Task: estimate the PBEsol ΔSCF on r2SCAN+rVV10 geometries result for a Cl atom (in Cl4HMo; bonded to Mo; 5.1 Å above the adsorbate-free surface's top heavy atom) of reacted MoOCl4 (split into Cl4Mo (on H) and O (on Si)) on (2×1)-reconstructed Si(100) surface with each dimer atom capped by one H (coverage 0.85 per nm²) (remark: its lab check passed, but had no case like this; other products may be lower; less sure, as electrons probably drifted into a level that the hole pulls down).
Answer: Cl 2p3/2 binding energy (referenced to the vacuum level of the adsorbate-free surface, calibrated to one measured line) 203.26 eV

Q: What does DFT-r2SCAN give for an O vacancy with 2 N in place of 2 O beside it near the interface of amorphous SiO₂ on amorphous InGaZnO₄ (1.6 Å into the amorphous SiO2 from interface 1) (remark: one site in one model; a metastable level in HSE06; includes a wider rearrangement of the stack; the same calculation in HSE06 missed its lab check)?
A: The (+3/+2) charge transition level above the a-InGaZnO₄ VBM is 1.23 eV and the (+2/+1) charge transition level above the a-InGaZnO₄ VBM is 0.59 eV.

Task: estimate the rev-vdW-DF2 result for an ordered monolayer of the carboxylic acid C7H5F9O2 (R-COOH → RCOO* + ½ H2, R = 1H,1H,2H,2H-perfluorohexyl) on unfunctionalized RuAl(110) (2.66 molecules per nm², 1 per cell) (remark: this kind of calculation missed its lab check; r2SCAN+rVV10's magnetism here may be an artefact; such changes were mostly too negative).
Answer: work function change upon coating -0.78 eV

Task: estimate the DFT-r2SCAN result for an In atom (bonded to 6 O at 2.09 to 2.39 Å) in non-crystalline In–Ga–Zn oxide with [In]:[Ga]:[Zn] = 2:1:3 (defect-free, quenched sample 3) (remark: such values missed their lab check, which had only other elements; a learned potential made the glass).
Answer: ¹¹⁵In quadrupole coupling C_Q (eQV_zz/h) -199 MHz and EFG tensor asymmetry 0.77

Task: estimate the G0W0@ωB97X-D3(BJ)//ωB97X-D3(BJ) result for gaseous TaCl3(OiPr)2 (name: trichlorodiisopropoxotantalum) (remark: not checked against measurements).
Answer: ionisation energy of occupied level 7, counted from the highest, degenerate levels grouped 12.1 eV, ionisation energy of occupied level 8, counted from the highest, degenerate levels grouped 12.2 eV, ionisation energy of occupied level 9, counted from the highest, degenerate levels grouped 12.5 eV, ionisation energy of occupied level 10, counted from the highest, degenerate levels grouped 12.7 eV, ionisation energy of occupied level 11, counted from the highest, degenerate levels grouped 13.2 eV and ionisation energy of occupied level 12, counted from the highest, degenerate levels grouped 13.4 eV

Task: estimate the LAK on r2SCAN geometries result for an In atom (with a share of the trapped electrons; neighbours O at 2.08, 2.10, 2.11 and 2.20 Å; nearest metal In at 2.86 Å; 2.07 Å from the defect) at an O vacancy (charge 0; the missing O was bonded to 2 In and 1 Zn; nearest metals In at 1.8 Å, Zn at 2.0 Å, In at 2.1 Å, In at 3.5 Å and Ga at 3.5 Å) in non-crystalline In–Ga–Zn oxide with [In]:[Ga]:[Zn] = 4:2:3 (remark: such values missed their lab check, which had only other elements; a learned potential made the glass).
Answer: ¹¹⁵In quadrupole coupling C_Q (eQV_zz/h) 132 MHz and EFG tensor asymmetry 0.38

Task: estimate the PBEsol on r2SCAN geometries result for the model's only W atom bonded to eight W and two O in the electrode in a stack of metal-insulator-metal structure with W(110) electrodes and an amorphous Al₂O₃ dielectric (remark: atoms' shifts narrowly missed their lab check; one small model of the interface; the stack has a lower, rebuilt form).
Answer: frozen-orbital (initial-state) W 4f binding-energy shift w.r.t. the average in the interior of the electrode 0.36 eV

Task: estimate the PBEsol on r2SCAN geometries result for diffusion of interstitial sodium in hexagonal tantalum nitride (P6̄m2, hexagonal) (remark: not checked against measurements).
Answer: activation energy for migration in the [001] direction 2.96 eV, activation energy for migration in three dimensions 3.13 eV and transition-state solution energy of Na, highest saddle, vs. elemental bulk Na 14.00 eV

Q: What does HSE06 ΔSCF on r2SCAN+rVV10 geometries give for a Ga atom (in C4H10Ga; bonded to 2 C, and to 2 As of the surface) of reacted GaEt3 (split into C4H10Ga (on As) and C2H5 (on Ga)) on clean (110)-oriented GaAs surface (coverage 0.74 per nm²) (remark: its lab check passed, but had no case like this; its calibration, in a metal, may not carry over; other products may be lower)?
A: The Ga 2p3/2 binding energy (referenced to the vacuum level of the adsorbate-free surface, calibrated to one measured line) is 1121.82 eV.

Q: What does r2SCAN+rVV10//rev-vdW-DF2 give for HCHO(ads) on Rh(111) precovered with cyclopentadienyl (Cp) groups at 1.9 per nm² (1.57 nm² cell) (remark: the same calculation in rev-vdW-DF2 missed its lab check on clean surfaces; the slab's lower magnetic state isn't used)?
A: The adsorption energy (negative values indicate binding) is -1.39 eV.

Task: estimate the r2SCAN+rVV10 result for NbOI₂-structured monolayer TiOI₂ (in a form with no polar shift, on the polar form's lattice) (remark: not checked against measurements).
Answer: total energy with respect to the polar structure 191.27 meV per 8-atom cell

Task: estimate the ωB97X-D3(BJ) result for the gas-phase oxygen transfer MoCp(CO)(NO) + N2O → MoOCp(CO)(NO) + N2.
Answer: length of the newly formed Mo–O bond in the first product 1.72 Å, Mayer bond order between the newly bonded Mo and O atoms in the first product 1.87 and Hirshfeld atomic charge of molybdenum in product 1 0.58 e

Task: estimate the DFT-r2SCAN result for Pd on Si's site in ZrSi2 (Cmcm) (the lowest of the inequivalent sites) (remark: not checked against measurements).
Answer: solution energy of Pd relative to bulk Pd and bulk Si -0.65 eV

Q: What does DFT-r2SCAN give for hexagonal tungsten carbide (P6̄m2, hexagonal) (WC-type structure, under a constant hydrostatic pressure of 8 GPa, in tension along [0001], other stresses relaxed, stress and strain counted from the hydrostatic state) (remark: past the first instability in r2SCAN)?
A: The enthalpy change ΔH at a tensile strain of 30% is 1543.9 meV/atom, the enthalpy change ΔH at a tensile strain of 32.5% is 1714.4 meV/atom and the enthalpy change ΔH at a tensile strain of 35% is 1879.9 meV/atom.

Task: estimate the PBEsol on HSE06 geometries result for a germanium–silicon defect pair (Ge_La–Si_La) in A-lanthanum oxide (charge +1, spin 1/2, about C1 symmetry) (remark: this charge is never the stable one).
Answer: net unpaired spin on all germanium atoms combined 0.44 electrons, net unpaired spin on all lanthanum atoms combined 0.05 electrons, net unpaired spin on all oxygen atoms combined 0.51 electrons and net unpaired spin on all silicon atoms combined 0.00 electrons

Task: estimate the r2SCAN-D4//ωB97X-D3(BJ) result for gaseous Cr(CO)4(NH3) (name: amminetetracarbonylchromium) (remark: not checked against measurements; the double hybrid and the other functionals disagree).
Answer: vertical ionization energy 7.59 eV